amorphous Al2O3 surface bearing 7.2 OH groups per nm², reaction Mo(CO)6 → Mo(CO)5* + CO at a full inhibitor layer of (dimethylamino)dimethyl(octyl)silane (bound by SiMe2(nOct)(NMe2) + H* → SiC10H23* + C2H7N; 2.7 per nm²), less one molecule per cell,, surface cell area 1.11 nm² by optB88-vdW//r2SCAN+rVV10 (remark: not checked against measurements; one patch of a glass that a learned potential made; the slab has a lower form) → reaction energy to the adsorbed products, relative to the separated reactants 0.40 eV
N-for-O substitution in amorphous In-Zn oxide with 5 In to every 1 Zn, at the oxygen site whose three bonds to indium measured 2.06, 2.13 and 2.24 Å before defect formation by DD-PBE0 (remark: a learned potential made the glass; not checked against measurements, and a related check on crystals missed; one site in one model; includes a lasting rearrangement of the glass) → transition level ε(+/-) measured down from the CBM 0.10 eV, transition level ε(+/-) measured from the VBM 2.42 eV
amorphous InGaZnO4, Zn atom (bonded to 4 O; 2.69 Å from the defect) at an O vacancy (charge 0; the missing O was bonded to 2 In and 1 Zn; nearest metals Zn at 1.7 Å, In at 1.8 Å, In at 2.2 Å, Zn at 2.7 Å and Zn at 3.1 Å) by LAK on r2SCAN geometries (remark: such values missed their lab check; a learned potential made the glass) → C_Q(⁶⁷Zn) 24.9 MHz
a-InZnO (In:Zn = 1:1), O atom (bonded to 3 In at 2.01 to 2.12 Å), defect-free, melt-quenched sample 4 by LAK on r2SCAN geometries (remark: such values missed their lab check; a learned potential made the glass) → nuclear quadrupole coupling constant C_Q of ¹⁷O 4.40 MHz
F⁻ + MoO dissociation channel of isolated MoOF⁻ by ωB97M-V//ωB97X-D3(BJ) (remark: not checked against measurements) → ΔE_diss(0 K) 4.06 eV
Cu substituting for Al at the Σ5 (310)[001] symmetric tilt grain boundary in RhAl with the CsCl structure, 0.84 nm² per solute atom by r²SCAN (remark: not checked against measurements) → ΔE_seg for the lowest-energy segregation site, bulk RhAl substitutional reference (negative = attractive) -0.21 eV
bare monoclinic HfO2(-111), surface O atom (bonded to 2 Hf, and to Hf of the adsorbate; level with the adsorbate-free surface's top heavy atom) beside the adsorbed product of the step HfCl4 → HfCl3* + Cl*, coverage 0.76 per nm² by PBEsol ΔSCF on r2SCAN+rVV10 geometries (remark: its lab check passed, but had no case like this; the product may have lower forms) → O 1s XPS binding energy referred to the vacuum level of the surface before adsorption and calibrated to a single measured peak 535.59 eV, O 1s binding energy shift relative to the substrate peak -0.06 eV
monoclinic (P21/c) HfO2 with La on 6.25% of the cation sites and F on 3.12% of the anion sites, stress-free, one quasi-random Hf30La2O62F2 cell by r2SCAN+rVV10 → angle between the a and c axes of the monoclinic cell (β) 98.9 deg, volume per cation site 35.17 Å3
one Cs atom on free-standing graphene with a six-atom hole (one ring) whose 6 rim atoms each carry one H, where it lands by r2SCAN+rVV10 (remark: this method missed its lab check) → distance from the sheet's mid-plane 2.87 Å
monoclinic (P21/c) HfO2 with Cd on 6.25% of the cation sites and compensating vacancies on 3.12% of the O sites, stress-free, one quasi-random Hf30Cd2O62 cell by PBEsol → ⟨ε^S⟩, static relative permittivity 17.9, smallest principal component of the clamped static dielectric tensor 15.4, second-largest principal static permittivity at constant strain 18.7, maximum principal static dielectric constant, strain-clamped 19.8
bare Mo(110), TaCl5 adsorbed, 1.12 nm² cell by transition-state theory on r2SCAN+rVV10 → Arrhenius parameter E_a of molecular desorption at 250 °C 4.66 eV, log10 of the pre-exponential for desorption of the adsorbed molecule without reaction, in s⁻¹, at 250 °C 17.4, base-10 logarithm of the rate constant for desorption of the intact molecule in s⁻¹ at 150 °C -38.1, base-10 logarithm of the rate constant for desorption of the intact molecule in s⁻¹ at 250 °C -27.5, base-10 logarithm of the rate constant for desorption of the intact molecule in s⁻¹ at 350 °C -20.3, base-10 logarithm of the rate constant for desorption of the intact molecule in s⁻¹ at 450 °C -15.1
4H-silicon carbide, Fe_i migration, path: the lowest for long-range travel within one plane, charge +2 by HSE06 (remark: a change of spin could lower the barrier; a rival form or path lies close; the supercell may bias an open shell's anisotropy; not checked against measurements) → dE_m/dε for in-plane biaxial strain, (001) plane (ε > 0 in tension) -160 meV/%, smallest signed change in migration barrier per unit tensile strain over all orientations, uniaxial stress along [100] -131 meV/%, largest (most positive) strain coefficient of the migration energy among orientations, under uniaxial tension along [100] 10 meV/%
orthorhombic Sb2Se3 (space group Pnma), C on Sb's site, on the 4c site with 5 Se neighbours at a mean 2.84 Å by HSE06 (remark: unreliable, as a larger cell changes the relaxation energy greatly; not checked against measurements) → relaxation energy E_rel (hole capture, initial charge -1) 0.34 eV, mean phonon energy of the q → q + 1 hole-capture transition with q = -1 31 meV
pristine W(110), reaction EtSH → SEt* + H* (by S-H scission; EtSH = ethanethiol), A = 1.13 nm², P = 10 Pa by transition-state theory on r2SCAN+rVV10 (remark: this method missed its lab check on sticking probabilities; an upper limit; no saddle was found) → log10 of the net rate per site in s⁻¹ at 150 °C, ignoring competing reactions 4.5, log10 of the net rate per site in s⁻¹ at 250 °C, ignoring competing reactions 4.5, log10 of the net rate per site in s⁻¹ at 350 °C, ignoring competing reactions 4.4, log10 of the net rate per site in s⁻¹ at 450 °C, ignoring competing reactions 4.4
tetragonal (P42/nmc) ZrO2 with Y on 3.12% of the cation sites and Ta on 3.12% of the cation sites, stress-free, one quasi-random Zr30YTaO64 cell by LDA (remark: not checked against measurements) → calculated band gap (counting any defect levels) 3.9 eV
gaseous RhFCl2, name: dichlorofluororhodium by ωB97M-V without VV10//ωB97X-D3(BJ) (remark: not checked against measurements) → average static electronic dipole polarizability 10.2 Å3
wurtzite GaN doped with 8.33% Sc on the cation sites, zero stress, one Ga44Sc4N48 special quasirandom structure (SQS) by LDA (remark: the same calculation in r2SCAN+rVV10 missed its lab check) → ordinary component of the high-frequency dielectric tensor, E ⊥ c 5.79, high-frequency relative permittivity ε_∞ along c 5.97
In-Ga-Zn oxide (amorphous, 3:1:1 metal atomic ratio), O atom (bonded to 1 Ga and 2 Zn; 2.75 Å from the defect) at an O vacancy holding two H (charge +2; as one H on metal and a hydroxyl; the missing O was bonded to 1 In and 3 Zn; nearest metals In at 2.0 Å, Zn at 2.1 Å, Zn at 2.3 Å, Zn at 2.8 Å and Zn at 3.1 Å) by r²SCAN (remark: not checked against measurements; a learned potential made the glass; without the cell's charged background, about 0.2 eV higher per unit of positive charge; with the core hole its sign may differ) → initial-state contribution to the O 1s binding energy shift from the average over O atoms in the defect-free film 0.10 eV, initial-state chemical shift of the O 1s XPS binding energy from the same atom's defect-free value 0.31 eV
polar orthorhombic (Pca21) ZrO2, film orientation (001), biaxial strain ε = +3% by r2SCAN+rVV10 (remark: not checked against measurements) → ⟨ε^S⟩, static relative permittivity 29.1, low-frequency dielectric constant along the growth direction at constant strain 30.0, ⟨ε_∞⟩ 5.04, long-axis (a) static dielectric constant, strain-clamped 22.4, ε_b at fixed strain (static) 34.8, ε_33^S (static, polar axis c) 30.0
ZrSiO4 (zirconium silicate) (space group I4_1/amd), interstitial W atom, Δμ_i = 0 for all elements, relative to the elemental phases by HSE06 (remark: a lower state may be missing; a hybrid suits this metal reservoir poorly; not checked against measurements) → charge-state 0 formation energy (E_F at the VB maximum) 8.89 eV, charge-state -1 formation energy (E_F at the VB maximum) 14.17 eV, charge-state -2 formation energy (E_F at the VB maximum) 19.51 eV, charge-state -4 formation energy (E_F at the VB maximum) 31.48 eV
silver substituting for a single silicon atom 0.6 Å beneath the nickel-terminated (100) surface of delta-Ni2Si, lattice parameters b < a < c by rev-vdW-DF2 → Ag height above the topmost atoms of the clean surface -0.03 Å, distance of Ag from the ideal lattice position 0.60 Å, distance from the silver atom to its nearest nickel neighbor 2.48 Å, atoms-in-molecules (AIM) charge of silver -0.13 e, maximum host-atom displacement Δr_max 0.27 Å
reaction Pt(MeCp)(CH3)3* → Pt(MeCp)(CH3)2* + CH3* on Si-terminated PtSi(011) (axes b < a < c) by optB88-vdW//rev-vdW-DF2 (remark: the same calculation in rev-vdW-DF2 missed its lab check) → activation barrier relative to the adsorbed reactant 0.55 eV, transition-state energy relative to the gas-phase reactant -0.57 eV
reaction Ru(EtCp)(dmpd)* → Ru(CH3C(CH)CHC(CH2)CH3)(EtCp)* + H* on Ru(0001) precovered with 5.0 H per nm², 1.59 nm² cell, dmpd: 2,4-dimethylpentadienyl by harmonic transition-state theory on optB88-vdW//rev-vdW-DF2 (remark: the same calculation in rev-vdW-DF2 missed its lab check on clean surfaces' barriers; the search may have missed a lower arrangement of the layer; may be too fast, as any rise to the separated fragments isn't counted) → lg(k_fwd/s⁻¹) at 200 °C 8.6, lg(k_fwd/s⁻¹) at 300 °C 9.3, lg(k_fwd/s⁻¹) at 400 °C 9.9
electron-impact dissociative attachment of TaCl4 gas forming TaCl3 and Cl⁻ by CCSD(T)//ωB97X-D3(BJ) (remark: not checked against measurements; a ground state's spin is unsure) → 0 K thermochemical threshold energy 0.74 eV
gaseous GaMe3⁺, doublet, cation of: trimethylgallium (TMGa) by ωB97X-D3(BJ) → vibrational zero-point energy 2.874 eV
bare Cu(111) surface, Cl atom (in Al2Cl5; bonded to Al; one of 2 alike) of reacted Al2Cl6 (split into Al2Cl5 (on Cu) and Cl (on Cu)), adsorption density 1.14 nm⁻² by r2SCAN ΔSCF on r2SCAN+rVV10 geometries (remark: its lab check passed, but had no case like this; other products may be lower) → Cl 2p3/2 core-level binding energy relative to E_F (calibrated against one experimental peak) 198.50 eV
dissociative electron capture by gaseous SnF3Br to give SnF2Br⁻ and atomic fluorine by ωB97M-V//ωB97X-D3(BJ) (remark: not checked against measurements) → 0 K thermochemical threshold energy 0.45 eV
Σ13 (510)/[001] symmetric tilt CSL boundary in an fcc Rh bicrystal by r²SCAN → radius of the largest interstitial hole, to the nearest nucleus 2.33 Å
clean C54-TiSi2(001), reaction HfCl4 → HfCl3* + Cl* at a full inhibitor layer of acetylacetone (enol) (bound by Hacac → C5H7O2* + H*; 2.6 per nm²), less one molecule per cell,, surface cell area 1.57 nm² by rev-vdW-DF2//r2SCAN+rVV10 (remark: not checked against measurements; the slab has a lower form) → reaction energy to the adsorbed products, relative to the separated reactants -2.56 eV
(10-14) surface of MgCl2, reaction Mg* + Cl* + C2H6(g) → Mg(C2H5)* + HCl(g) at a top Mg atom (originally bonded to 5 Cl), 1.56 nm² supercell by rev-vdW-DF2//r2SCAN+rVV10 (remark: not checked against measurements) → reaction energy of ligand uptake 2.78 eV
Hf6CoBi2 (space group P-62m), structure optimized with r2SCAN by LAK → ρλ along the a axis at constant λ 73.3 ×10⁻¹⁶ Ω m², ρ₀λ product along c (constant mean free path approximation) 7.43 ×10⁻¹⁶ Ω m², product of bulk resistivity and electron mean free path ρ_0λ (constant λ, conductivity averaged over directions) 18.5 ×10⁻¹⁶ Ω m²
Br adatom overlayer on Si-terminated MoSi2(112) (tetragonal phase), supercell area of 1.24 nm² by optB88-vdW//rev-vdW-DF2 (remark: not checked against measurements; the surface itself rearranges) → average formation energy per adsorbate at a coverage of 6.5 nm⁻², relative to gas-phase Br2 -1.74 eV, average formation energy per adsorbate at a coverage of 8.1 nm⁻², relative to gas-phase Br2 -1.58 eV, average formation energy per adsorbate at a coverage of 9.7 nm⁻², relative to gas-phase Br2 -1.37 eV